With r²SCAN, we obtain for NiBNP (space group P-6m2) a DOS within ~0.2 eV of E$_F$ of 0.493 states/eV per atom. Calculations on body-centered cubic vanadium with WC yield a DOS within ~0.2 eV of E$_F$ of 1.718 states/eV per atom and a mean carrier speed at the Fermi energy of 4.088 10⁵ m/s. With r²SCAN, we obtain for CuF (space group I4/mmm) a DOS within ~0.2 eV of E$_F$ of 0.459 states/eV per atom, a mean carrier speed at the Fermi energy of 1.974 10⁵ m/s, a DOS spin polarization near E$_F$ of -59.66 % and a largest on-site spin moment of 0.070 μB. Calculations on fcc iridium with WC yield a DOS within ~0.2 eV of E$_F$ of 0.939 states/eV per atom and a mean carrier speed at the Fermi energy of 7.755 10⁵ m/s. Calculations on NiAs-type chromium monotelluride (+2.25% shear strain between [11-20] and [0001]) with DFT-LDA yield a DOS within ~0.2 eV of E$_F$ of 0.737 states/eV per atom, a mean carrier speed at the Fermi energy of 3.699 10⁵ m/s, a DOS spin polarization near E$_F$ of 37.36 %, a largest on-site spin moment of 3.376 μB, an E$_{strain}$ of 1.789 meV per atom and a shear stress τ of 1.226 GPa. As measured, unstrained CrTe (NiAs type, P63/mmc) has an ordered moment of 2.45 μB (for Cr). Calculations on SnSTe (space group R3m) with rev-vdW-DF2 yield a DOS within ~0.2 eV of E$_F$ of 0.642 states/eV per atom and a mean carrier speed at the Fermi energy of 5.828 10⁵ m/s. Calculations on Pt$_2$Ni$_2$GeSi$_3$ (space group Pm) with PBE+rVV10L yield a DOS within ~0.2 eV of E$_F$ of 0.242 states/eV per atom. Calculations on ruthenium aluminide (space group P$\bar{6}$m2) (on the lattice of CoAl) with revPBE yield a DOS within ~0.2 eV of E$_F$ of 0.527 states/eV per atom and a mean carrier speed at the Fermi energy of 6.170 10⁵ m/s.